Compound	Case	Method	Remark	Interstitial segregation energy from bulk CuAl₂ at the lowest-energy segregation site (negative if exothermic) [eV]
interstitial F at the coincidence interface of Al-terminated θ-CuAl2(001) with N-terminated WC-type TaN(0001)	one solute atom per 1.08 nm², matched at 3:15 surface cells, rotated by 15°, TaN strained by 0.1% and -3.7%	PBEsol	not checked against measurements; an idealized interface, with no sites tried inside the TaN; it's nearly two separate defects in one place	-0.95